rev-vdW-DF2 predicts that PtCl2(CO)2 adsorbed on Si-terminated PtSi(011) (axes b < a < c) precovered with 3.8 CH3 per nm² (supercell area of 1.58 nm²) (remark: the layer rearranges into a higher form than its reference, and a lower one may exist; an adsorbed state may be short-lived; it may split as it lands) has a maximum Pt-Cl bond length within the adsorbate of 2.64 angstrom.